DFT results

monoclinic Zn4Se5 (C2); HSE06; calculated band gap: 2.0 eV
chalcopyrite BeCN2; HSEsol; formation energy: -0.6 eV/atom